Computed values

- Hf3Al4B2 [R32]: PET-OMat-S (machine-learned potential) E_f -0.2 eV atom⁻¹
- ordered InAs0.75Sb0.25 [P3m1]: PBEsol+D3(BJ) atomic volume 29 Å³ per atom
- ordered In0.2Ga0.2Al0.6As [Imm2]: optB86b-vdW theoretical Eg^dir 0.959 eV
- Ti4VPd3 [P4/mmm]: LDA (remark: doubtful: it includes the strain energy of another functional's geometry) E_f -0.4 eV atom⁻¹